| formula | symmetry | case | functional | remark | result |
|---|---|---|---|---|---|
| InGa₅As₆ | P4̄m2, No. 115 | - | r2SCAN | without LO-TO splitting | highest phonon wavenumber at q = 0 (without LO–TO splitting) 277 1/cm |
| SrAg₃AlGa | P6₃/mmc, No. 194 | - | LDA | doubtful: it includes the strain energy of another functional's geometry | enthalpy of formation -0.3 eV/atom |
| CsCuClBr | Cmcm | - | r2SCAN | - | unit-cell parameter a 4.272 Å; b-axis lattice constant 15.39 Å; lattice parameter c 7.406 Å; density ρ 4.254 g/cm3; mean nearest-neighbour (NN) spacing 2.663 Å; Br–neighbour distance averaged over the 2 closest atoms 2.466 Å |
| Hf₃MoN₄ | Pmm2, No. 25 | - | HSE06 | - | N(E) within ~0.2 eV of E_F 0.276 states/eV per atom |
| Cu₂HfS₃ | C2/m, No. 12 | - | HISS+SOC | - | calculated E_g^dir 2.134 eV |
| Ni₂SnO₄ | Fd3̄m, No. 227 | using the Ni₂GeO₄ cell parameters | HSE06 | - | minimum optical phonon frequency ω_min at the Γ point (imaginary modes negative) 138.8 1/cm |
| KInS₂ | R3m, No. 160 | using the TlInS₂ cell parameters | HSE06+BSE | - | n(589 nm) with excitonic effects 2.582 |
| NiAuCu₂ | R3m, No. 160 | - | PBEsol | - | enthalpy of formation 0.1 eV/atom |
| In₃Al₄As₇ | R3m, No. 160 | - | PBEsol | doubtful | mean electronic dielectric constant ε_∞ 11.55; orientation-averaged phonon thermal conductivity at 300 K 16.73 W m⁻¹ K⁻¹; phonon thermal conductivity κ_ph in the plane normal to c at 300 K 19.95 W m⁻¹ K⁻¹; c-axis lattice thermal conductivity at 300 K 10.31 W m⁻¹ K⁻¹; direction-averaged lattice contribution to the thermal conductivity at 300 K with every element isotopically pure 16.75 W m⁻¹ K⁻¹; orientationally averaged refractive index in the long-wavelength limit 3.398 |
| Sc₂InYN₄ | R3̄m, No. 166 | - | optB86b-vdW | - | reciprocal of the direction-averaged inverse hole effective mass 0.417 mₑ |
| CsKCaBrI3 | Imm2 | - | HSE06 | - | average volume per atom 47 Å^3/atom |
| CoSi | Immm, No. 71 | - | MACE-MPA-0 (machine-learned potential) | - | average volume per atom 11 Å^3/atom |
| TaAu | Pmma, No. 51 | - | r2SCAN | - | density ρ 18.19 g/cm3; mean nearest-neighbour (NN) spacing 2.878 Å; unit-cell parameter a 4.675 Å; b-axis lattice constant 2.885 Å; lattice parameter c 5.115 Å; mean bond length between the Ta site and its 12 nearest neighbours 2.902 Å |
| KRhSe₂ | R3m, No. 160 | - | rev-vdW-DF2 | - | calculated E_g^dir 0.802 eV |
| Zr₃Co₆Al₂In | Immm, No. 71 | - | rVV10 | doubtful: it includes the strain energy of another functional's geometry | enthalpy of formation -0.4 eV/atom |
| V4NbC4 | I4/m | - | PBEsol | without LO-TO splitting | highest phonon wavenumber at q = 0 (without LO–TO splitting) 713 1/cm |